{"formula": "a-In–Ga–Zn–O with cation ratio In:Ga:Zn = 1:1:4", "case": "Ga atom (with a share of the trapped electrons; neighbours O at 2.01, 2.03 and 2.05 Å; nearest metal Zn at 2.62 Å; 1.45 Å from the defect) at an O vacancy (charge 0; the missing O was bonded to 1 In, 1 Ga and 1 Zn; nearest metals Ga at 1.4 Å, Zn at 1.5 Å, In at 2.8 Å, Ga at 3.3 Å and Zn at 3.5 Å)", "xc": "r2SCAN", "remark": "such values missed their lab check; a learned potential made the glass", "nuclear quadrupole coupling constant C_Q of ⁷¹Ga [MHz]": -20.4, "EFG tensor asymmetry": 0.38}
{"formula": "reaction Mo((CH3)3CNH)((CH3)3CN)(NH3)* → Mo((CH3)3CNH2)((CH3)3CN)(NH2)* on Mo/N-terminated β-Mo2N(001)", "xc": "optB88-vdW//rev-vdW-DF2", "remark": "this method puts whole depositions too far uphill; the program warned about an electronic state", "reaction energy E_rxn, non-interacting separate adsorbates [eV]": 0.04}
{"formula": "Cu in place of one Si atom 5.6 Å below the Si-terminated ZrSi2(021) surface", "case": "axes c < a < b", "xc": "RPBE on rescaled rev-vdW-DF2 geometries", "remark": "the same calculation in rev-vdW-DF2 missed its lab check on pure metals; run without spin, though it may be magnetic", "reaction energy ΔE for host + Cu(s) → Cu-substituted host + Si(s) [eV]": 0.87}
{"formula": "freestanding (001)-oriented rutile TiO2 (P42/mnm) film 10 cation layers thick", "case": "-2% equibiaxial strain, adsorbate-free", "xc": "r2SCAN+rVV10", "remark": "not checked against measurements", "bulk in-plane stress parallel to the 4.49 Å cell axis at the film's strain (negative if compressive) [GPa]": -8.42, "bulk stress σ_yy at the same strain (y in-plane and perpendicular to the 4.49 Å cell edge, tension positive) [GPa]": -8.42, "σ_12 magnitude for bulk material strained to match the film (axis 1 along the 4.49 Å cell edge, axis 2 in-plane) [GPa]": 0.27, "surface stress f along the 4.49 Å cell axis (f > 0 for tension) [N/m]": 1.98, "surface stress ⊥ 4.49 Å cell edge (+ tensile, − compressive) [N/m]": 1.98, "magnitude of the surface stress f_xy (x along the 4.49 Å cell edge) [N/m]": 0.07}
{"formula": "bare α-Al2O3 (0001) substrate", "case": "B atom (bonded to 3 Cl, and to O of the surface) of intact adsorbed BCl3, θ = 0.73 nm⁻²", "xc": "r2SCAN+rVV10", "remark": "at best metastable, as a reacted form is lower; a bond of the surface opens", "distance from B to its nearest bonded Cl neighbour [Å]": 1.92, "longest B–Cl bond length [Å]": 2.00, "B–O bond length to the surface [Å]": 1.39, "Δz above the uppermost heavy atom of the adsorbate-free surface [Å]": 1.7}
{"formula": "amorphous In-Ga-Zn oxide (In:Ga:Zn = 1:1:2)", "case": "Zn atom (bonded to 4 O; 3.35 Å from the defect) at an O vacancy (charge +2; the missing O was bonded to 1 In, 1 Ga and 2 Zn; nearest metals Zn at 1.8 Å, In at 2.3 Å, Zn at 2.5 Å, Zn at 3.0 Å and Ga at 3.1 Å)", "xc": "r2SCAN", "remark": "such values missed their lab check; a learned potential made the glass; includes a lasting rearrangement of the glass", "nuclear quadrupole coupling constant C_Q of ⁶⁷Zn [MHz]": 24.5, "EFG tensor asymmetry": 0.44}
{"formula": "fluorinated monoclinic HfO2(-111), with 18.3 F per nm²", "case": "band of the antisymmetric Hf-F stretch of F bonded to three Hf (mixed with the Hf-F stretch of F bonded to two Hf; 3 modes per cell), computational cell 1.3 nm² in area", "xc": "PBEsol", "remark": "such values missed their lab check in r2SCAN+rVV10", "intensity-weighted band centre (harmonic) [cm-1]": 513}
{"formula": "rutile germania", "case": "tungsten interstitial (W_i)", "xc": "r2SCAN", "remark": "the spin is unsure; a lower state may be missing; the guest may have taken a host atom's site", "unpaired-spin count for q = +6": 0.0, "unpaired-spin count for q = +5": 1}
{"formula": "diamond cubic silicon", "case": "chromium substitutional (CrSi), 1×10^20 uncharged defects per cm³, each with 2 unpaired electrons", "xc": "PBEsol (partly with r2SCAN force constants) + T-matrix and Boltzmann transport", "remark": "the same calculation in r2SCAN missed its lab check; leaves out scattering by the defect's spin or reorientation; from a small supercell, whose images affect the defect strongly", "mean rate of pure mass-difference scattering of phonons by defects at 1 THz [ns⁻¹]": 0.025, "mean rate of pure mass-difference scattering of phonons by defects at 1.5 THz [ns⁻¹]": 0.15, "mean rate of pure mass-difference scattering of phonons by defects at 2 THz [ns⁻¹]": 0.61, "mean rate of pure mass-difference scattering of phonons by defects at 3 THz [ns⁻¹]": 13, "mean rate of pure mass-difference scattering of phonons by defects at 4 THz [ns⁻¹]": 30, "mean rate of pure mass-difference scattering of phonons by defects at 6 THz [ns⁻¹]": 18}
{"formula": "bixbyite indium(III) oxide", "sg": "Ia-3", "case": "zinc incorporated on the indium sublattice (ZnIn), charge +1, spin 1, on the In site with 6 O at a mean 2.19 Å, about C2 symmetry, nucleus: In with 6 O at 2.13 to 2.29 Å, 4.79 Å from the atom with the most spin, mean of 2 alike", "xc": "PBEsol on HSE06 geometries", "remark": "a lower, rearranged state exists; the isotropic part lacks core polarization", "A_iso(¹¹⁵In) [MHz]": -33.6, "anisotropic ¹¹⁵In hyperfine interaction constant b (A∥ = a + 2b) [MHz]": 1.40}
{"formula": "OH-terminated α-cristobalite SiO2(101) with 4.9 single Si-OH groups per nm²", "case": "band of the Si-O stretch of OH bonded to Hf and Si (mixed with the motion of the slab's own bonds; one mode per cell) at the reacting site after the step O-H* + HfBr4 → O-HfBr3* + HBr, computational cell 1.6 nm² in area", "xc": "rev-vdW-DF2", "remark": "not checked against measurements; the product may have lower forms; less sure, as it couples to atoms that were held", "infrared intensity per cell for polarization perpendicular to the surface [km/mol]": 39}
{"formula": "nitrogen at the coincidence-site-lattice interface between copper (111) and nitrogen-terminated TiN(111)", "case": "0.66 nm² of interface per solute atom, surface cell ratio 4:3, relative rotation 30°, residual TiN strain -2.4% / -2.4%", "xc": "PBEsol", "remark": "the same calculation in r2SCAN missed its lab check; an idealized interface, with no sites tried inside the TiN", "Rice-Wang embrittlement energy per solute atom, signed negative for embrittlers and positive for cohesion enhancers, solute ending up on the TiN fracture surface [eV]": -1.79}
{"formula": "Ca:ZrO2 in the antipolar Pbca phase, 9.38 cation% Ca, with compensating V_O on 4.69% of O sites", "case": "zero stress, one Zr29Ca3O61 special quasirandom structure (SQS)", "xc": "r2SCAN+rVV10", "effective coordination number around Ca": 6.5, "average bond distance of Ca to its bonded neighbors [Å]": 2.343, "effective coordination number around Zr": 6.5, "average bond distance of Zr to its bonded neighbors [Å]": 2.139, "effective coordination number around O": 3.4, "average bond distance of O to its bonded neighbors [Å]": 2.149}
{"formula": "cobalt at a Σ5 coincidence-site-lattice symmetric tilt boundary in fcc Rh, (310) plane and [001] tilt axis", "case": "1.09 solutes per nm² of boundary", "xc": "r2SCAN", "remark": "this method missed its lab check", "solute segregation energy from its most stable site in bulk Rh to the most favourable segregation site (negative for exothermic segregation) [eV]": -0.13}
{"formula": "(2×1) Ge(100) with one hydrogen atom chemisorbed on each atom of the surface dimers", "case": "etch step (*Ge)2(*GeH)GeF + HCl(g) → (*Ge)2GeClF + *GeH2 (HCl breaking the Ge-Ge dimer bond), simulation box with 1.28 nm² in-plane area", "xc": "r2SCAN+rVV10", "change in surface-normal dipole per cell at the TS vs. the pre-reaction surface (outward positive) [e Å]": 0.05, "Hirshfeld charge of the reacting Cl in the TS [e]": -0.04, "Hirshfeld charge of the reacting H in the TS [e]": 0.03, "dipole change Δμ per cell along the outward surface normal (adsorbed-product state minus starting surface) [e Å]": 0.00}
{"formula": "two-atom system of uncharged Na and Cu in free space", "case": "b = 0 trajectory on the lowest electronic state found, as a function of relative translational energy", "xc": "scalar-relativistic CCSD(T)", "remark": "not checked against measurements; less sure, as one determinant describes the pair poorly", "minimum approach distance at an energy of 30 eV [Å]": 1.100}
{"formula": "beta-Si3N4", "sg": "P63/m", "case": "Si on N's site next to a vacancy of N, charge -3, spin 1/2, on the N site with 3 Si at a mean 1.74 Å and the N site with 3 Si at a mean 1.74 Å, about C1 symmetry, nucleus: Si with 3 N at 1.75 to 1.80 Å and 1 Si at 2.18 Å, 5.21 Å from the atom with the most spin", "xc": "r2SCAN on HSE06 geometries", "site spin magnetisation (Voronoi-cell integration) [electrons]": 0.015}
{"formula": "ferroelectric orthorhombic (Pca2_1) HfO2(111) sandwiched between short-circuited Cu(111) electrodes", "case": "6 cation planes thick, fcc Cu strained to fit the film, abrupt single-domain model, polarization counted from cubic fluorite, at the interface that the polarization points toward", "xc": "r2SCAN+rVV10", "remark": "not checked against measurements; the electrode is strained by up to 6.2%; an electrode reconstructed", "distance along the interface normal from the film's last cations to the 1st electrode layer [Å]": 2.91, "vertical buckling in the electrode's terminating layer at the interface [Å]": 1.22, "Bader charge per unit area of the electrode half nearer the interface [e/nm²]": -0.64, "average Bader charge of the film's outermost O atoms [e]": -1.31, "signed distance from the film's outermost cation plane to its outermost oxygen atom (outward positive) [Å]": 0.82}
{"formula": "clean ruthenium (0001) surface", "case": "reaction [C4H9S]* + HfCp2Cl2 → Cl* + [C4H9S]Hf(C5H5)2Cl (HfCp2Cl2 = dichlorobis(cyclopentadienyl)hafnium) at a full inhibitor layer of butanethiol (bound by BuSH → C4H9S* + ½ H2; 5.7 per nm²), less one molecule per cell,, in-plane cell area 1.57 nm², pressure of the gas 10 Pa", "xc": "transition-state theory on optB88-vdW//r2SCAN+rVV10", "remark": "not checked against measurements; a higher saddle may lie on the way; from a constrained structure, not a true saddle; with estimated vibrations", "log10 of the net turnover frequency in s⁻¹ at 150 °C, neglecting competing reactions": -30.8, "log10 of the net turnover frequency in s⁻¹ at 250 °C, neglecting competing reactions": -25.4, "log10 of the net turnover frequency in s⁻¹ at 350 °C, neglecting competing reactions": -21.6}
{"formula": "cubic Y2O3", "sg": "Ia-3", "case": "vacancy of O, net spin 0 μB at charge 0 and 1 μB at charge -1", "xc": "r2SCAN", "remark": "such energies were too low in their lab check", "E_opt (vertical), electron photoionization to the conduction band from charge -1 [eV]": 0.86}
{"formula": "clean molybdenum (110) surface", "case": "MoCl5 adsorbed on a full inhibitor layer of benzenethiol (bound by PhSH → C6H5* + S* + ½ H2; 2.0 per nm²), less one molecule per cell,, 1.54 nm² of surface per supercell", "xc": "transition-state theory on optB88-vdW//r2SCAN+rVV10", "remark": "not checked against measurements; with estimated vibrations", "Arrhenius activation energy E_a,des for desorption of the intact molecule, T = 400 °C [eV]": 6.04, "log10 of the molecular desorption rate constant in s⁻¹ at 250 °C": -40.1, "log10 of the molecular desorption rate constant in s⁻¹ at 400 °C": -27.1, "log10 of the molecular desorption rate constant in s⁻¹ at 550 °C": -18.9}
{"formula": "polar orthorhombic (Pca21) HfO2 with Al on 6.25% of the cation sites and compensating vacancies on 1.56% of the O sites", "case": "stress-free, one Hf30Al2O63 SQS, monodomain, 1 = long axis, 3 = polarization direction with fluorite as the nonpolar reference", "xc": "PBEsol", "remark": "not checked against measurements", "elastic stiffness constant C11 [GPa]": 326, "elastic stiffness constant C22 [GPa]": 380, "elastic stiffness constant C33 [GPa]": 388, "elastic stiffness constant C23 [GPa]": 128, "elastic stiffness constant C13 [GPa]": 98, "elastic stiffness constant C12 [GPa]": 127}
{"formula": "reduced-density amorphous InGaZnO4 (ρ = 5.24 g cm⁻³)", "case": "In atom (bonded to 4 O and 1 H; to 5 O without the defect; 1.90 Å from the defect) at an O vacancy holding one H (charge +1; as H on metal; the missing O was bonded to 1 In, 1 Ga and 1 Zn; nearest metals In at 2.1 Å, Zn at 2.4 Å, Ga at 3.3 Å, In at 3.5 Å and Zn at 3.7 Å)", "xc": "r2SCAN", "remark": "such values missed their lab check, which had only other elements; a learned potential made the glass; includes a lasting rearrangement of the glass; the sign means little, as η is near 1", "¹¹⁵In quadrupolar coupling constant C_Q [MHz]": -205, "EFG tensor asymmetry": 0.90}
{"formula": "nitrogen ad-atom on a single freestanding sheet of 2H-phase MoTe2", "xc": "r2SCAN+rVV10", "remark": "the same atoms are lower as another defect; not checked against measurements", "binding energy of the free neutral atom to the sheet (positive if bound) [eV]": 0.85}
{"formula": "free-standing 2H-MoS2 monolayer with Sb at the S site", "xc": "rev-vdW-DF2", "remark": "not checked against measurements", "q = 0 formation energy w.r.t. solid Sb and α-S [eV]": 2.43}
{"formula": "bond-breaking step that turns adsorbed CH3CC into adsorbed CH2CC plus hydrogen adatom on Ni/Si-terminated NiSi(111)", "xc": "rev-vdW-DF2", "remark": "not checked against measurements", "reaction energy E_rxn, non-interacting separate adsorbates [eV]": -0.28}
{"formula": "FSG (SiOF) with 7 at.% F (modeled as Si36F8O68)", "case": "reaction Si-O + H2 → Si-H + H-O of one molecule with one Si-O bond, cleavage of one 1.62 Å bond selected for a low-lying TS, attacked Si coordinated to 1 F and 3 O, departing O to 2 Si, bond angle 122° at that O", "xc": "rev-vdW-DF2 on r2SCAN+rVV10 geometries", "remark": "the same calculation in r2SCAN+rVV10 missed its lab check on reaction energies; the glass is a bond-switching model", "energy of reaction from the separated gas molecule and glass, negative when energetically favored [eV]": 1.09}
{"formula": "[SbCl3(OH)]⁻ + H2O = [SbCl3(OH)2]²⁻ + H⁺ (aqueous)", "xc": "PBE0-D3(BJ)/SMD//B3LYP-D4 with 12 explicit outer waters", "remark": "the same calculation in ωB97M-V/SMD missed its lab check; the method's mean absolute error on like measurements is 2.2 log units; a species often fell apart among outer waters", "acid dissociation exponent at 25 °C": 2.8}
{"formula": "the gas-phase dissociative electron attachment e⁻ + TeHF → TeH⁻ + F", "xc": "CCSD(T)//ωB97X-D3(BJ)", "remark": "not checked against measurements", "minimum energy thermochemically required for the reaction at 0 K [eV]": 1.41}
{"formula": "an isolated pair of neutral N and V atoms", "case": "lowest electronic state found, the interaction energy over the bare nuclei's repulsion", "xc": "scalar-relativistic r2SCAN", "remark": "not checked against measurements", "screening function φ(0.35 Å)": 0.148, "screening function φ(0.4 Å)": 0.122, "screening function φ(0.45 Å)": 0.102, "screening function φ(0.5 Å)": 0.0834, "screening function φ(0.6 Å)": 0.0538}
{"formula": "Ta3B2", "sg": "P4/mbm", "case": "no grain boundaries, completely diffuse surface scattering, orientation average", "xc": "RPBE + a Boltzmann size-effect model", "remark": "not checked against measurements; its bulk resistivity comes from a calculation that missed its lab check", "thin-film resistivity at 295 K and 5 nm thickness [μΩ cm]": 25.2, "thin-film resistivity at 295 K and 10 nm thickness [μΩ cm]": 18.1, "thin-film resistivity at 295 K and 20 nm thickness [μΩ cm]": 14.2, "thin-film resistivity at 295 K and 50 nm thickness [μΩ cm]": 11.8}
{"formula": "an isolated pair of neutral Cl and Ba atoms", "case": "lowest electronic state found", "xc": "scalar-relativistic r2SCAN", "HOMO energy at 2 Å [eV]": -2.68, "HOMO energy at 2.2 Å [eV]": -2.82}